Computed values

Calculations on the second intermediate in the aqueous cleavage of the Si-As bond of SiH2(OH)-AsH2 (a cluster model of arsenic-doped silicon) by NH2O⁻ (3 further explicit waters, etchant at 1 mol/L, associative path; at this point: with the bond broken and a new group on the center) with B3LYP-D4/C-PCM yield a Si-As distance (bond to the leaving group) of 4.307 Å.